Calculated properties

HSE predicts that an O atom (bonded to 1 H at 0.98 Å, 2 Zn at 2.04 to 2.06 Å and 1 In at 2.22 Å; bonded to the added H; 5.1 Å into the amorphous InGaZnO4 from the other interface) at an O vacancy with added 2 H (charge +4; 6.0 Å into the amorphous InGaZnO4 from the interface) in a stack of SiO₂ on InGaZnO₄ (both amorphous) (remark: one small model of the interface; includes a wider rearrangement of the stack; an unsure alignment; the passivant doesn't stay bonded at the defect) has an O IAO charge (ground state) of -0.98 e.

HSE gives an O atom (bonded to 1 O at 1.46 Å and 2 Hf at 2.19 to 2.32 Å; 2.7 Å from the defect's centre; 3.9 Å into the amorphous HfO2 from the interface) at interstitial O (charge 0; 2.8 Å into the amorphous HfO2 from the interface) in a stack of HfO₂ on In₃GaZn₂O₈ (both amorphous) (remark: one small model of the interface; includes a wider rearrangement of the stack; atoms move off their sites) an O IAO charge (ground state) of -0.46 e.